the aqueous reaction H2O + Ti(OH)3(OTiF3) → TiF3(OH) + Ti(OH)4 (undissociated molecules at 1 mol/L in pure water, no explicit solvent) was studied in LC-ωPBE-D3(BJ)/SMD//B3LYP-D4 (remark: checked against only a few measurements), where its Gibbs energy of reaction at 25 °C equals 16.0 kJ/mol. the bond-breaking step ZnCl2* → ZnCl* + Cl* on zinc-precovered rhodium (111), 11.9 Zn nm⁻² (1.01 nm² of surface per periodic cell) was studied in r2SCAN+rVV10//rev-vdW-DF2 (remark: the same calculation in rev-vdW-DF2 missed its lab check on clean surfaces' barriers; the surface itself rearranges; an adsorbed state may be short-lived; the slab's lower magnetic state isn't used; the top lies below the separated reactants or products), where its activation barrier from the adsorbed reactant equals 0.01 eV. An O atom (bonded to 3 In; 3.08 Å from the defect) at interstitial H (charge -1; as a hydroxyl; nearest metals Ga at 2.5 Å, In at 2.6 Å, In at 2.9 Å, Ga at 3.0 Å and In at 3.1 Å) in amorphous In-Ga oxide (In:Ga = 3:1) was studied in r2SCAN meta-GGA (remark: such values missed their lab check; a learned potential made the glass; metals trap two of the electrons, and in HSE06 such forms are almost never as stable as charge +1), where its quadrupole coupling C_Q of ¹⁷O equals 3.77 MHz and its field-gradient asymmetry η equals 0.39. Within ωB97M-V//ωB97X-D3(BJ), gaseous Ti(NCO)4 (name: tetrakis(isocyanato)titanium) (remark: not checked against measurements; far from the other functionals) is found to have an anion vertical detachment energy of 3.88 eV.